When an O atom (bonded to 2 In, 1 Ga and 1 Zn; 2.87 Å from the defect) at an O vacancy holding two H (charge +2; as one H on metal and a hydroxyl; the missing O was bonded to 2 Ga and 1 Zn; nearest metals Ga at 1.9 Å, Ga at 1.9 Å, Zn at 2.6 Å, In at 3.6 Å and Ga at 3.8 Å) in a-InGaZnO4 (low density, 5.24 g/cc) is calculated with LAK on r2SCAN geometries (remark: such values missed their lab check; a learned potential made the glass), the ¹⁷O quadrupolar coupling constant C_Q is -2.31 MHz.

When a C atom (in a molecule with no bond to the surface; bonded to 3 H and C) of intact adsorbed acetic acid on α-cristobalite SiO2(101) with 2.4 OSiMe3 and 2.4 OH per nm² (coverage 0.61 per nm²) is calculated with r2SCAN ΔSCF on r2SCAN+rVV10 geometries (remark: not checked against measurements; one of several forms of this termination; at best metastable, as a reacted form is lower), the ΔEB(C 1s) relative to C coordinated by 3 H and one C in AcOH gas is -0.99 eV, the C 1s chemical shift in the initial-state approximation, referenced to carbon bonded to 3 H and one C in the free AcOH molecule is -0.03 eV and the C 1s final-state shift vs. C with 3 H and one C as nearest neighbors in AcOH vapor is -0.96 eV.